Simulation summary

According to r2SCAN+rVV10, Ti2Nb3N5 (P-6m2) (remark: doubtful: it includes the strain energy of another functional's geometry) has an E_f of -1.4 eV atom⁻¹. At the vdW-DF-C09 level, Sc2Ge2Te5 (P-3m1) (-2.4% uniaxial strain parallel to [0001]) shows a calculated E_gap of 0.6 eV.